Computed values

CoPd3Ge2Si2 in Pm by PBEsol → crystal density 8.361 g/cc, mean nearest-neighbour (NN) spacing 2.394 Å, a 5.612 Å, b lattice parameter 3.371 Å, length of lattice vector c 6.086 Å, β angle of the conventional unit cell 90.50 °
half-Heusler YPdBi in F-43m, +3% uniaxial strain along [110] by PBE → crystal density 8.727 g/cc, mean nearest-neighbour (NN) spacing 2.897 Å, minimum distance from Bi to its nearest neighbors 2.897 Å, longest center-to-vertex distance in the Bi coordination polyhedron 2.951 Å, ⟨ε⊥⟩ -0.805 %
rock-salt ZrN in Fm-3m by r2SCAN → crystal density 7.238 g/cc, mean nearest-neighbour (NN) spacing 2.294 Å, a 4.588 Å, ⟨dNN⟩ (Zr site, 6-fold coordination) 2.294 Å [measured: density 7.09 g/cm³ (cubic, 298 K), a = 4.56 Å (cubic, 298 K)]
KBr in Pm-3m by PBEsol → crystal density 3.250 g/cc, mean nearest-neighbour (NN) spacing 3.405 Å, a 3.932 Å, ⟨dNN⟩ (K site, 8-fold coordination) 3.405 Å [measured: KBr (rocksalt, Fm-3m): density 2.75 g/cm³]
cubic MgHgIn4S8 in F-43m, under biaxial strain of +4.5% in the (110) plane by r2SCAN → crystal density 4.601 g/cc, mean nearest-neighbour (NN) spacing 2.598 Å, minimum distance from Mg to its nearest neighbors 2.513 Å, longest center-to-vertex distance in the Mg coordination polyhedron 2.608 Å, strain along the (110) plane normal -3.335 %
Y2CoO4 in I4/mmm by PBE → crystal density 5.992 g/cc, mean nearest-neighbour (NN) spacing 2.039 Å, a 3.722 Å, length of lattice vector c 12.03 Å, ⟨dNN⟩ (Y site, 9-fold coordination) 2.540 Å
cubic Rb2InCuCl6 in Fm-3m, under biaxial strain of +2.4% in the (001) plane by r2SCAN → crystal density 3.558 g/cc, mean nearest-neighbour (NN) spacing 2.668 Å, minimum distance from Cu to its nearest neighbors 2.311 Å, longest center-to-vertex distance in the Cu coordination polyhedron 2.645 Å, strain along the (001) plane normal -2.767 %
rhombohedral LaAs2FeO6 in R3m by PBEsol → crystal density 4.394 g/cc, mean nearest-neighbour (NN) spacing 1.878 Å, a 5.826 Å, length of lattice vector c 17.00 Å, ⟨dNN⟩ (As site, 3-fold coordination) 1.820 Å
orthorhombic CdAl2Se2Te2 in Ama2, C2 ordering, 50% unlike pairs by PBEsol → crystal density 4.790 g/cc, mean nearest-neighbour (NN) spacing 2.508 Å, a 8.252 Å, b lattice parameter 8.581 Å, length of lattice vector c 11.35 Å
orthorhombic HfMoTiN3 in Imm2 by PBE → crystal density 9.552 g/cc, mean nearest-neighbour (NN) spacing 2.153 Å, a 3.081 Å, b lattice parameter 4.372 Å, length of lattice vector c 9.405 Å, ⟨dNN⟩ (Mo site, 6-fold coordination) 2.226 Å
hexagonal Sc5GaN6 in P-6m2 by PBEsol → crystal density 4.093 g/cc, mean nearest-neighbour (NN) spacing 2.108 Å, a 3.652 Å, length of lattice vector c 13.30 Å, ⟨dNN⟩ (Sc site, 4-fold coordination) 2.131 Å
hexagonal scandium in P6/mmm by PBEsol → crystal density 3.182 g/cc, mean nearest-neighbour (NN) spacing 3.006 Å, a 5.044 Å, length of lattice vector c 3.195 Å, shortest interatomic distance involving Sc 2.912 Å [measured: Sc (α, P63/mmc): density 2.989 g/cm³ (273 K)]
WSeO6 in P4/mmm by PBEsol → crystal density 5.689 g/cc, mean nearest-neighbour (NN) spacing 1.856 Å, a 3.758 Å, length of lattice vector c 7.417 Å, ⟨dNN⟩ (Se site, 6-fold coordination) 1.858 Å
In3ScO6 in R-3, R-3 order with 50% unlike pairs by PBE → crystal density 6.219 g/cc, mean nearest-neighbour (NN) spacing 2.127 Å, a 5.523 Å, length of lattice vector c 29.43 Å
tetragonal GeIn2S2Te2 in I-4m2 by PBEsol → crystal density 5.942 g/cc, mean nearest-neighbour (NN) spacing 2.661 Å, a 5.830 Å, length of lattice vector c 10.22 Å, ⟨dNN⟩ (In site, 6-fold coordination) 2.854 Å
monoclinic K2Hg3Ge2Te8 in C2 by PBE → crystal density 5.255 g/cc, mean nearest-neighbour (NN) spacing 2.777 Å, a 11.05 Å, b lattice parameter 9.709 Å, length of lattice vector c 10.87 Å, β angle of the conventional unit cell 91.08 °
hexagonal germanium telluride in P63mc by r²SCAN+rVV10 → crystal density 4.961 g/cc, mean nearest-neighbour (NN) spacing 2.779 Å, a 5.032 Å, length of lattice vector c 6.113 Å, shortest interatomic distance involving Ge 2.779 Å [measured: GeTe (R3m): density 6.2 g/cm³ (approximate)]
tetragonal Y2CuS4 in I4/mmm by PBEsol → crystal density 4.514 g/cc, mean nearest-neighbour (NN) spacing 2.444 Å, a 4.323 Å, length of lattice vector c 14.55 Å, ⟨dNN⟩ (Y site, 9-fold coordination) 2.984 Å
trigonal Ga3AlSb2As2 in P3m1 by PBEsol → crystal density 5.065 g/cc, mean nearest-neighbour (NN) spacing 2.515 Å, a 4.163 Å, length of lattice vector c 13.75 Å, ⟨dNN⟩ (Sb site, 4-fold coordination) 2.612 Å
cubic PdSnSe in P213 by PBE → crystal density 7.781 g/cc, mean nearest-neighbour (NN) spacing 2.635 Å, a 6.379 Å, ⟨dNN⟩ (Pd site, 6-fold coordination) 2.649 Å
Sc2TaNbO8 in Pnc2 by PBEsol → crystal density 5.942 g/cc, mean nearest-neighbour (NN) spacing 1.965 Å, a 5.011 Å, b lattice parameter 4.518 Å, length of lattice vector c 12.14 Å, ⟨dNN⟩ (Sc site, 6-fold coordination) 2.090 Å
trigonal Ge3SSe2 in P-3m1 by PBEsol → crystal density 5.464 g/cc, mean nearest-neighbour (NN) spacing 2.731 Å, a 3.882 Å, length of lattice vector c 9.498 Å, ⟨dNN⟩ (Ge site, 6-fold coordination) 2.744 Å
Sn3SiGe4 in P-43m, -2.4% biaxial strain in the (001) plane by PBEsol → crystal density 5.430 g/cc, mean nearest-neighbour (NN) spacing 2.494 Å, minimum distance from Si to its nearest neighbors 2.426 Å, longest center-to-vertex distance in the Si coordination polyhedron 2.426 Å, strain along the (001) plane normal 2.136 %
tetragonal SrAgSeBr in P4/nmm by PBE → crystal density 5.499 g/cc, mean nearest-neighbour (NN) spacing 2.950 Å, a 4.778 Å, length of lattice vector c 9.377 Å, ⟨dNN⟩ (Br site, 4-fold coordination) 3.089 Å